At the PBEsol + dilute-defect thermodynamics level, PdSi [Pnma] (0.2 at.% excess Si) (remark: the same calculation in r2SCAN missed its lab check on diffusion in compounds) shows a c-axis effective activation energy for diffusion mediated by Si vacancies at 300 °C, E_f + Em of 3.03 eV, an Ea,eff for Pd_i-mediated diffusion along [001] at 300 °C (formation + migration) of 4.46 eV and an Ea,eff for Si_i-mediated diffusion along [001] at 300 °C (formation + migration) of 2.58 eV. According to r2SCAN+rVV10, monoclinic ZrO₂ (P21/c) alloyed with Sr and Mo at 6.25% and 6.25% of the metal sites, respectively (zero external stress, random alloy modelled by one Zr₂₈Sr₂Mo₂O₆₄ SQS) has a ρ of 5.791 g/cc and an effective infrared-active mode frequency of 325 cm^-1. At the DFT-r2SCAN level, H_i in a-Ga-Zn-O (Ga:Zn = 1:1) (sample #3, 162 atoms) (remark: a learned potential made the glass; not checked against measurements; the RPA puts such levels lower in energy) shows a (+1/-1) CTL below the CBM (minimum-energy site for each charge, hydridic H only at -1) of -0.30 eV and an EC − ε(+1/-1) with each charge state at its lowest-energy site of -0.30 eV. According to r2SCAN+rVV10//rev-vdW-DF2, Al(CH₃)₂BrCl* on Al-terminated Al₃Ti(110) (remark: the same calculation in rev-vdW-DF2 missed its lab check) has a formation energy with Al(s), HBr(g), CH₄(g), HCl(g) and H₂(g) as reference species of -2.50 eV.